At the PET-OMAD-S+D3(BJ) (machine-learned potential) level, monoclinic PbSi₅N₈ (#6) shows a lowest q = 0 optical phonon frequency ν_opt (minus sign if imaginary) of 67.83 cm-1. At the LDA level, orthorhombic Hf₂SrBaO₆ (#38) (+1% isotropic strain within the (001) plane) shows a me* of 0.45 m_0.